* B19 WIr [Pmma], wavelength: 1000, thickness: 10: r2SCAN, from the optical spectrum ωp,intra 6.69 eV